Computed values

At the HSE06+D4 level, the lithium copper chloride LiCuCl₂ (R3̄m) shows a theoretical band gap of 3.96 eV.